Simulation summary

At the LAK + Boltzmann transport with a constant mean free path level, A15 Nb3In (r2SCAN structure) (remark: the same calculation in r2SCAN missed its lab check; the lattice has imaginary phonons at 295 K in one or more functionals; the mean Hall coefficient's sign depends on the scattering that is assumed) shows an ordinary weak-field Hall coefficient at 295 K (negative if electron-like) of -0.616 ×10⁻¹⁰ m³/C.
At the r2SCAN + Boltzmann transport with a constant mean free path level, CaSb2 (space group P2_1/m, No. 11) (r2SCAN structure, axes b < a < c) (remark: this method missed its lab check; without dispersion, so weakly bound layers or chains may lie too far apart; a component's sign depends on the scattering that is assumed; the bands' parts of the mean Hall coefficient nearly cancel, so unequal scattering could change even its sign; so anisotropic that a polycrystal's value can lie far from the mean) shows an ordinary weak-field Hall coefficient at 295 K (negative if electron-like) (averaged over directions) of 8.32 ×10⁻¹⁰ m³/C.
According to r2SCAN + Boltzmann transport with a constant mean free path, NbTe4 (space group P4/mcc) (r2SCAN structure) (remark: this method missed its lab check; without dispersion, so weakly bound layers or chains may lie too far apart; so anisotropic that a polycrystal's value can lie far from the mean) has an ordinary weak-field Hall coefficient at 295 K (negative if electron-like) (field along a) of -7.46 ×10⁻¹⁰ m³/C, an ordinary weak-field Hall coefficient at 295 K (negative if electron-like) (field along c) of -32.0 ×10⁻¹⁰ m³/C and an ordinary weak-field Hall coefficient at 295 K (negative if electron-like) (averaged over directions) of -15.6 ×10⁻¹⁰ m³/C.
According to HSE06 + Boltzmann transport with a constant relaxation time, PtPb2 (space group I4/mcm, No. 140) (r2SCAN structure) (remark: the same calculation in r2SCAN missed its lab check on Hall coefficients for a constant mean free path; the mean Hall coefficient's sign depends on the scattering that is assumed) has an ordinary weak-field Hall coefficient at 295 K (negative if electron-like) (field along a) of -0.236 ×10⁻¹⁰ m³/C, an ordinary weak-field Hall coefficient at 295 K (negative if electron-like) (field along c) of -0.917 ×10⁻¹⁰ m³/C and an ordinary weak-field Hall coefficient at 295 K (negative if electron-like) (averaged over directions) of -0.463 ×10⁻¹⁰ m³/C.